DFT results

## amorphous Al2O3 surface with OH at an areal density of 7.2 nm⁻², C atom (in C2F3O2; bonded to 2 O and C) of reacted CF3COOH (split into C2F3O2 (on Al) and H (on O)), surface coverage 0.90 nm⁻²
r2SCAN ΔSCF on r2SCAN+rVV10 geometries results
remark: its lab check passed, but had no case like this; one small patch, and a learned potential made the glass; the surface is metastable, as it has a lower form; other products may be lower; less sure, as electrons probably drifted into a level that the hole pulls down
EB(C 1s) (adsorbate-free surface E_vac = 0, calibrated to one experimental line): 294.60 eV

## SiI on Ni/Si-terminated NiSi(111)
rev-vdW-DF2 results
Bader charge on the adsorbate (net): -0.08 e
work-function difference between the surface with and without the adsorbate, one adsorbate per 1.16 nm²: 0.15 eV
highest-frequency harmonic mode of the adsorbate: 362 1/cm

## nitrogen–sulfur neutral-atom pair in isolation, lowest-energy state found, with respect to the isolated atoms
scalar-relativistic PBE0 results
remark: not checked against measurements
interaction energy ΔE_int at 0.8 Å: 66.86 eV
interaction energy ΔE_int at 0.9 Å: 34.77 eV
interaction energy ΔE_int at 1 Å: 15.92 eV
interaction energy ΔE_int at 1.1 Å: 5.232 eV
interaction energy ΔE_int at 1.2 Å: -0.563 eV
interaction energy ΔE_int at 1.3 Å: -3.464 eV

## a 2-atom Cu cluster on Si(100)-(2×1), with one OH and one H on each dimer, and every OH on the same side of the row, unreacted with the surface
rev-vdW-DF2 results
remark: the same calculation in r2SCAN+rVV10 missed its lab check; an atom lies within the surface
energy of the heaped or upright form less the flat-lying form: 0.38 eV

## Ca and Nb co-doped wurtzite GaN (16.7% and 8.33% of cation sites, respectively), 0 GPa, Ga36Ca8Nb4N48 quasirandom supercell, single configuration
r2SCAN+rVV10 results
Ga effective coordination number: 3.9
mean bond length around Ga: 1.956 Å
Ca effective coordination number: 4.0
mean bond length around Ca: 2.264 Å
Nb effective coordination number: 3.8
mean bond length around Nb: 1.951 Å

## *CH3C(CH2)N + *O → *CH3C(CH)N + *OH on W(110)
harmonic transition-state theory on rev-vdW-DF2 results
remark: this method missed its lab check on barriers
common logarithm of the rate constant of the forward reaction in s⁻¹ per site, at 200 °C and unit coverages: 0.6
common logarithm of the rate constant of the forward reaction in s⁻¹ per site, at 300 °C and unit coverages: 2.8
common logarithm of the rate constant of the forward reaction in s⁻¹ per site, at 400 °C and unit coverages: 4.4
log10 kb (s⁻¹ per site, unit coverages) at 300 °C: 9.1

## antipolar Pbca-HfO2 with 3.12% of the host cations replaced by magnesium and 1.56% of the oxygen sites left vacant to compensate, in-plane lattice fixed to the polar phase's (001) plane at +3% biaxial strain, most stable orientation of this phase, one Hf31MgO63 special quasirandom structure
HSE06 on r2SCAN+rVV10 geometries results
remark: not checked against measurements
ΔE relative to the polar Pca2_1 film: -16.0 meV per formula unit

## gas-phase reaction ZnMe(NMe2) → Zn(NMe2) + Me
ωB97M(2)//PBE0-D3(BJ) results
remark: the same calculation in ωB97M-V missed its lab check
bond dissociation energy at 298 K (as an enthalpy): 323.6 kJ/mol

## fluorinated anatase TiO2(001), with 4.7 terminal F per nm², etch step HCl(g) → Cl (on 1 Ti) + H (on 1 O) (HCl splitting its H-Cl bond, starting over Ti and O), surface unit cell of 1.28 nm²
transition-state theory on rev-vdW-DF2//r2SCAN+rVV10 results
remark: not checked against measurements
base-10 logarithm of the forward rate per unoccupied site in s⁻¹, from the gas at 1 Torr, 25 °C: 2.9
base-10 logarithm of the forward rate per unoccupied site in s⁻¹, from the gas at 1 Torr, 250 °C: 3.0
base-10 logarithm of the forward rate per unoccupied site in s⁻¹, from the gas at 1 Torr, 600 °C: 3.2
log10 of the rate coefficient in s⁻¹ for crossing the activation barrier from the adsorbed state, 25 °C: 10.4

## rhombohedral Li5Tl2 intermetallic in No. 166, r2SCAN-optimized geometry
r2SCAN results
ρ₀λ product along a (constant mean free path approximation): 12.7 ×10⁻¹⁶ Ω m²
resistivity–mean free path product for transport along c, constant-λ approximation: 12.7 ×10⁻¹⁶ Ω m²
ρλ (constant λ, from direction-averaged σ): 12.7 ×10⁻¹⁶ Ω m²

## W(C6H6)2* → W(C6H6)* + C6H6* on Si-terminated tetragonal WSi2(112)
harmonic transition-state theory on r2SCAN+rVV10//rev-vdW-DF2 results
remark: the same calculation in rev-vdW-DF2 missed its lab check on barriers; the path may rise further; the barrier may be far too high, as the path may not begin at the reactant's lowest pose; only an estimate, as no saddle converged
200 °C forward rate constant, log10(k/s⁻¹): -8.1
300 °C forward rate constant, log10(k/s⁻¹): -4.3
400 °C forward rate constant, log10(k/s⁻¹): -1.6
log10 kb (s⁻¹ per site, unit coverages) at 300 °C: -37.4
base-10 logarithm of the reactive sticking coefficient at 300 °C: -10.0

## ZrO2 (polar orthorhombic, Pca2_1) co-doped with Al on 6.25% and Y on 6.25% of cation sites, with charge-compensating vacancies on 3.12% of the O sublattice, unstressed, one Zr28Al2Y2O62 special quasi-random structure, single-domain, long axis labelled 1, positive 3 along the polarization relative to the fluorite parent phase
PBEsol results
remark: not checked against measurements; a more distorted form of the stress-free polar phase is lower
piezoelectric constant e33: -1.89 C/m²
piezoelectric constant e31: -1.54 C/m²
piezoelectric constant e32: -1.57 C/m²
piezoelectric constant e15: -0.21 C/m²
piezoelectric constant e24: 0.80 C/m²

## B-Ta2O5, O-site Se, Wyckoff position 8f, coordinated by 2 Ta at 1.92 Å on average
HSE06 results
remark: a further charge may be stable
q_max (stable charge states): 6 e
lower end of the stable charge-state range: 0.00 e

## gas-phase reaction e + PtO(OH)2 → OH⁺ + PtO(OH) + 2e
ωB97M-V//ωB97X-D3(BJ) results
remark: not checked against measurements
thermodynamic energy threshold E_thr at 0 K: 15.16 eV

## aqueous conversion of [Cu(C3H4N2)(H2O)2]⁺ (distorted T-shaped, singlet, ligand bound by 1 ring N, protonated at ring N) to [Cu(C3H4N2)(H2O)3]⁺ (tetrahedral, singlet, ligand bound by 1 ring N, protonated at ring N), balanced by liquid water; ligand, in any protonation state: imidazole
LC-ωPBE-D3(BJ)/SMD//B3LYP-D4 with no outer waters results
remark: not checked against measurements
standard Gibbs free energy change at 25 °C: 12.8 kJ/mol

## clean (010)-oriented α-MoO3 slab, ligand transfer O* + BF3 → O-BF2* + F*, which hands F to a top Mo atom (originally bonded to 6 O), surface unit cell of 1.29 nm²
RPBE//r2SCAN+rVV10 results
remark: not checked against measurements; a structure isn't fully relaxed; the slab may be too thin
reaction energy ΔEr from the isolated reactants to the product: 1.07 eV